* Ta (space group Im-3m, #229), substitutional Ag on the Ta site at the 1/2⟨111⟩ screw dislocation, 1/2⟨111⟩ dislocation, line along ⟨111⟩, one defect every 8.5 Å along the dislocation: PBEsol Ag nearest-neighbour distance in bulk 2.87 Å, Löwdin charge of Ag in the bulk 0.66 e